DFT results

* yttrium iridium silicide (Y3IrSi2) (Pnma, orthorhombic): DFT-r2SCAN net spin moment μ_S from a spin-orbit calculation 0.57 μB per formula unit
* V-Rh-Pd compound VRh2Pd (P4/mmm, tetragonal): DFT-r2SCAN ε″ (interband, 3 eV) 22, ε″ (interband, 5 eV) 5.6
* BBaPRu2 (I4mm, tetragonal): DFT-r2SCAN shear modulus 51.6 GPa, Young's modulus 131 GPa, negative ratio of transverse to axial strain 0.27, D_calc 6.72 g/cm³, bulk modulus under hydrostatic loading 88.8 GPa, elastic anisotropy index Aᵁ 2.0
* LaPtH5 (C2/c): DFT-HSE06 theoretical bandgap energy 0.00 eV
* Ni-Ir-Ga compound Ni3Ir3Ga2 (Pmmm, orthorhombic): DFT-r2SCAN number of electrons in occupied 3d states per Ni atom 8.8, occupied Ni 3d band centre relative to E_F -1.95 eV, number of electrons in occupied 5d states per Ir atom 8.1, occupied Ir 5d band centre relative to E_F -3.26 eV, number of electrons in occupied 4s states per Ga atom 1.1, occupied Ga 4s band centre relative to E_F -8.12 eV
* palladium zinc phosphide (Pd8ZnP2) (C2/m, monoclinic): DFT-r2SCAN first-neighbor distance r(Pd–P) 2.33 Å, first-neighbor distance r(Pd–Zn) 2.58 Å
* C8H12Cl4N4S2Zn (P-1): r2SCAN+rVV10 mean Zn Bader volume 12.5 Å3, mean C Bader volume 8.8 Å3, mean N Bader volume 15.4 Å3, mean H Bader volume 4.8 Å3, mean S Bader volume 23.2 Å3, mean Cl Bader volume 33.5 Å3
* S4Sc4Se (C2/m, monoclinic): DFT-r2SCAN elastic constant C11 117 GPa, elastic constant C12 49.1 GPa, elastic constant C13 40.8 GPa, elastic constant C22 152 GPa, elastic constant C23 31.2 GPa, elastic constant C33 154 GPa